formula, symmetry, theory, bulk modulus [GPa]
RuNi2Cu, Cmmm, MACE-MPA-0 (machine-learned potential), 210